Computed values

We ran r2SCAN meta-GGA on F diffusion along the Σ7 (321)[-111] symmetric tilt grain boundary in bcc W (remark: this method missed its lab check) and found that its energy of the substitutional F above the most stable state of F there is 1.01 eV and its energy of the interstitial F above the most stable state of F there is 0.00 eV.